With r²SCAN, we obtain for an O atom (neighbours Zn at 1.97 Å (which has 4 O), In at 2.06 Å (4 O), In at 2.10 Å (5 O); 2.63 Å from the defect) at an O vacancy (charge +1; the missing O was bonded to 3 In; nearest metals In at 2.1 Å, In at 2.3 Å, In at 2.5 Å, Ga at 3.2 Å and Zn at 3.6 Å) in amorphous InGaZnO4 with a low mass density of 4.75 g cm⁻³ (remark: not checked against measurements; a learned potential made the glass; it may ionize in a larger cell; this form is never the stable one in HSE06) an isotropic ¹⁷O hyperfine coupling of -103 MHz, a principal ¹⁷O hyperfine value (smallest in size) of -96.0 MHz, a principal ¹⁷O hyperfine value (middle in size) of -97.0 MHz and a principal ¹⁷O hyperfine value (largest in size) of -116 MHz.